SCAN predicts that neutral antisite P on the Si sublattice (4-fold site) in Hf3Si3P8 (No. 5) (vs. pure elements, 28 atoms/cell) (remark: doubtful: it includes the strain energy of another functional's geometry) has a defect formation enthalpy ΔHf of 0.43 eV.
r2SCAN meta-GGA predicts that a neutral K vacancy defect in KBe2BO3F2 (No. 155) (vs. pure elements, 36 atoms/cell) has a defect formation enthalpy ΔHf of 7.12 eV.